r²SCAN predicts that tetragonal VMnNi<sub>6</sub> (space group P4/mmm, tetragonal) has an unscreened Drude plasma energy of 3.02 eV, a smallest eigenvalue of the unscreened plasma frequency tensor of 2.48 eV, a lowest plasmon energy of 10.83 eV, a −Re(ε)/Im(ε) at a wavelength of 633 nm of 0.23, a total solar absorptance of an opaque surface of 32 % and a T<sub>vis</sub> of a 10 nm film of 11 %.
r²SCAN gives tetragonal MnRh<sub>5</sub>Ga<sub>4</sub> (space group P4/mmm, tetragonal) an unscreened Drude plasma energy of 4.20 eV, a smallest eigenvalue of the unscreened plasma frequency tensor of 3.62 eV, a lowest plasmon energy of 19.44 eV, a total solar absorptance of an opaque surface of 47 %, a T<sub>vis</sub> of a 10 nm film of 24 % and a width of the hyperbolic frequency range of 0.00 eV.
r²SCAN predicts that monoclinic Hf<sub>2</sub>Ir<sub>3</sub>Zn<sub>2</sub> (space group C2/m, monoclinic) has an unscreened Drude plasma energy of 3.89 eV, a smallest eigenvalue of the unscreened plasma frequency tensor of 3.73 eV, a lowest plasmon energy of 14.01 eV, a total solar absorptance of an opaque surface of 49 %, a T<sub>vis</sub> of a 10 nm film of 22 % and a width of the hyperbolic frequency range of 0.00 eV.
r²SCAN predicts that tetragonal Ta<sub>4</sub>ZnSi (space group P4/mcc, tetragonal) has an unscreened Drude plasma energy of 3.59 eV, a smallest eigenvalue of the unscreened plasma frequency tensor of 3.13 eV, a lowest plasmon energy of 20.25 eV, a total solar absorptance of an opaque surface of 44 %, a T<sub>vis</sub> of a 10 nm film of 19 % and a width of the hyperbolic frequency range of 0.00 eV.
r²SCAN predicts that tetragonal Pd<sub>5</sub>SiSb (space group P4/mmm, tetragonal) has an unscreened Drude plasma energy of 4.40 eV, a smallest eigenvalue of the unscreened plasma frequency tensor of 4.28 eV, a lowest plasmon energy of 16.17 eV, a −Re(ε)/Im(ε) at a wavelength of 633 nm of 0.33, a total solar absorptance of an opaque surface of 39 % and a T<sub>vis</sub> of a 10 nm film of 28 %.
r²SCAN predicts that tetragonal CaMoNiP<sub>2</sub> (space group I-4m2, tetragonal) has an unscreened Drude plasma energy of 3.31 eV, a smallest eigenvalue of the unscreened plasma frequency tensor of 2.99 eV, a lowest plasmon energy of 18.45 eV, a total solar absorptance of an opaque surface of 53 %, a T<sub>vis</sub> of a 10 nm film of 27 % and a width of the hyperbolic frequency range of 0.00 eV.
r²SCAN gives tetragonal Mg<sub>2</sub>GaSn<sub>3</sub> (space group P4/mmm, tetragonal) an unscreened Drude plasma energy of 9.10 eV, a smallest eigenvalue of the unscreened plasma frequency tensor of 8.94 eV, a lowest plasmon energy of 13.22 eV, a −Re(ε)/Im(ε) at a wavelength of 633 nm of 1.3, a total solar absorptance of an opaque surface of 15 % and a T<sub>vis</sub> of a 10 nm film of 13 %.
r²SCAN gives PtInGe (space group R-3m) an unscreened Drude plasma energy of 6.49 eV, a lowest plasmon energy of 14.05 eV, a −Re(ε)/Im(ε) at a wavelength of 633 nm of 0.40, a total solar absorptance of an opaque surface of 33 %, a T<sub>vis</sub> of a 10 nm film of 29 % and a width of the hyperbolic frequency range of 0.00 eV.
r2SCAN+rVV10 predicts that monoclinic Bi<sub>9</sub>I<sub>2</sub> (space group P2<sub>1</sub>/m, monoclinic) has an unscreened Drude plasma energy of 2.19 eV, a smallest eigenvalue of the unscreened plasma frequency tensor of 1.42 eV, a lowest plasmon energy of 15.00 eV, a total solar absorptance of an opaque surface of 48 %, a T<sub>vis</sub> of a 10 nm film of 14 % and a width of the hyperbolic frequency range of 0.00 eV.
r²SCAN predicts that tetragonal TiCuZn<sub>2</sub> (space group P4/mmm, tetragonal) has an unscreened Drude plasma energy of 5.43 eV, a smallest eigenvalue of the unscreened plasma frequency tensor of 4.29 eV, a lowest plasmon energy of 14.80 eV, a −Re(ε)/Im(ε) at a wavelength of 633 nm of 0.05, a total solar absorptance of an opaque surface of 40 % and a T<sub>vis</sub> of a 10 nm film of 31 %.
r²SCAN predicts that MoRhP2 (space group P63/mmc) has an unscreened Drude plasma energy of 4.25 eV, a smallest eigenvalue of the unscreened plasma frequency tensor of 4.09 eV, a lowest plasmon energy of 21.65 eV, an interband transition threshold of 0.73 eV, a total solar absorptance of an opaque surface of 48 % and a T<sub>vis</sub> of a 10 nm film of 19 %.
r²SCAN gives tetragonal CoNiPt<sub>6</sub> (space group P4/mmm, tetragonal) an unscreened Drude plasma energy of 5.98 eV, a smallest eigenvalue of the unscreened plasma frequency tensor of 5.78 eV, a −Re(ε)/Im(ε) at a wavelength of 633 nm of 0.60, a total solar absorptance of an opaque surface of 25 %, a T<sub>vis</sub> of a 10 nm film of 15 % and a width of the hyperbolic frequency range of 0.00 eV.
r²SCAN gives orthorhombic MgAg<sub>3</sub>ZnAl (space group Cmcm, orthorhombic) an unscreened Drude plasma energy of 7.68 eV, a smallest eigenvalue of the unscreened plasma frequency tensor of 7.54 eV, a lowest plasmon energy of 9.87 eV, a −Re(ε)/Im(ε) at a wavelength of 633 nm of 0.87, a total solar absorptance of an opaque surface of 24 % and a T<sub>vis</sub> of a 10 nm film of 22 %.
r²SCAN predicts that Sr2AuGe (space group P4/mmm) has an unscreened Drude plasma energy of 4.00 eV, a smallest eigenvalue of the unscreened plasma frequency tensor of 3.08 eV, a lowest plasmon energy of 2.38 eV, an extent of the optically clear region above the plasmon energy of 0.00 eV, a −Re(ε)/Im(ε) at a wavelength of 633 nm of 0.76 and a total solar absorptance of an opaque surface of 40 %.
r2SCAN+rVV10 gives Y6As2Te3S (space group C2/m) an unscreened Drude plasma energy of 2.84 eV, a smallest eigenvalue of the unscreened plasma frequency tensor of 2.07 eV, a lowest plasmon energy of 16.28 eV, a total solar absorptance of an opaque surface of 57 %, a T<sub>vis</sub> of a 10 nm film of 57 % and a width of the hyperbolic frequency range of 0.62 eV.
r²SCAN gives orthorhombic LaRh<sub>2</sub>B<sub>2</sub> (space group Fddd, orthorhombic) an unscreened Drude plasma energy of 3.52 eV, a smallest eigenvalue of the unscreened plasma frequency tensor of 3.03 eV, a lowest plasmon energy of 12.28 eV, a total solar absorptance of an opaque surface of 51 %, a T<sub>vis</sub> of a 10 nm film of 27 % and a width of the hyperbolic frequency range of 0.00 eV.